HSE predicts that orthorhombic SnCuS2 (Pmna) has a DOS within ~0.2 eV of EF of 0.349 states/eV per atom.